Calculated properties

yttrium hafnium nitride (YHf2N3) (space group P-3m1); MACE-MPA-0 (machine-learned potential); cell volume per atom: 12.5 Å³ per atom
Ca2ThTe3S (space group Amm2); DFT-r2SCAN; static εr: 12.0